Calculated properties

| formula | functional | result |
|---|---|---|
| cubic magnesium phosphide (100) grown on tetragonal silver gallium selenide (101) | r2SCAN+rVV10 with HSE06 band edges | valence band offset Ev(Mg3P2) − Ev(AgGaSe2) -0.24 eV; conduction band offset Ec(Mg3P2) − Ec(AgGaSe2) 0.60 eV |
| orthorhombic AlGaN2 (010) [wurtzite (10-10)] grown on orthorhombic Rb2PtS2 (011) | r2SCAN+rVV10 with HSE06 band edges | valence band offset Ev(AlGaN2) − Ev(Rb2PtS2) -1.70 eV; conduction band offset Ec(AlGaN2) − Ec(Rb2PtS2) 0.28 eV |
| cubic ceria (111) grown on cubic germanium (111) | r2SCAN+rVV10 with HSE06 band edges | valence band offset Ev(CeO2) − Ev(Ge) -2.06 eV; conduction band offset Ec(CeO2) − Ec(Ge) 0.75 eV |
| R-3 CaSnO3(10-14) on Pm-3m ScF3(110) | r2SCAN+rVV10 with HSE06 band edges | valence band offset Ev(CaSnO3) − Ev(ScF3) 2.15 eV; conduction band offset Ec(CaSnO3) − Ec(ScF3) -1.84 eV |